DFT results

compound; space group; theory; remark; result
SrZrN2; R-3m; the RPA on formation and cohesion (on PBEsol's orbitals); from hcp Zr; RPA formation energy -1.44 eV/atom
delafossite CuNbN2; -; the RPA on formation and cohesion (on PBEsol's orbitals); -; RPA formation energy -0.39 eV/atom
RhPdAs; Pnma; the RPA on formation and cohesion (on PBEsol's orbitals); from grey As; RPA formation energy -0.48 eV/atom
ScZrPt2; Amm2; the RPA on formation and cohesion (on PBEsol's orbitals); from hcp Zr; RPA formation energy -1.17 eV/atom
La2Pt2Cd; P4/mbm; the RPA on formation and cohesion (on PBEsol's orbitals); -; RPA formation energy -0.95 eV/atom
Y2AlSi2; Immm; the RPA on formation and cohesion (on PBEsol's orbitals); -; "RPA formation energy -0.77 eV/atom; RPA cohesive energy 4.76 eV/atom"
TiVC2; Fd-3m; the RPA on formation and cohesion (on PBEsol's orbitals); from hcp Ti; RPA formation energy -0.71 eV/atom
SrPdH3; Pm-3m; the RPA on formation and cohesion (on PBE's orbitals); -; "RPA formation energy -0.48 eV/atom; RPA cohesive energy 2.90 eV/atom"